Simulation summary

formula	symmetry	functional	remark	lowest optical phonon at the zone centre (negative if imaginary) [cm⁻¹]
BaZn$_2$Si$_2$	P-3m1	GGA-PBEsol	-	23.87
Mn2As2O7	C2/m	PET-OMat-S (machine-learned potential)	not the ground state	-112.1